Computed values

* ordered PtGe0.125Si0.875 in Pm: PBE formation energy -0.64 eV per atom
* Mo1 S8 Ta3, 2D form: revPBE (remark: doubtful: it includes the strain energy of another functional's geometry) formation energy -0.94 eV per atom
* TiSiC2 in P3m1: PET-MAD-S 1.6 (machine-learned potential) formation energy -0.28 eV per atom
* H1 O1 Y1 in P4/nmm: r²SCAN+rVV10 (remark: doubtful: it includes the strain energy of another functional's geometry) formation energy -2.57 eV per atom
* B6 La1 in Pm-3m: PW91 (remark: doubtful: it includes the strain energy of another functional's geometry) formation energy -0.56 eV per atom; vs lab value: formation enthalpy -400.4 kJ/mol (298 K, solution calorimetry in Pt)
* C1 Hf5 N1 P3 in Cm: r²SCAN formation energy -1.30 eV per atom
* Na8 O10 Se1 Te1 in P1: PBE formation energy -1.43 eV per atom
* S1 Se1 V1 in P3m1: PBE+D3(BJ) formation energy -0.84 eV per atom
* H1 I1 Na1 Rb1 in P4mm: PBE formation energy -0.79 eV per atom
* As2 Mo1 Nb1 in P-6m2: LDA (remark: doubtful: it includes the strain energy of another functional's geometry) formation energy -0.10 eV per atom
* Fe2 Hf1 Mg1 Re2 in Pm: AM05 (remark: doubtful: it includes the strain energy of another functional's geometry) formation energy -0.08 eV per atom
* C1 N2 Ta3 in R32: rVV10 formation energy -0.87 eV per atom